DFT results

formula	symmetry	functional	average volume per atom [Å³ per atom]
Pt₃SnTe₈	P3̄m1	DFT-PBEsol	25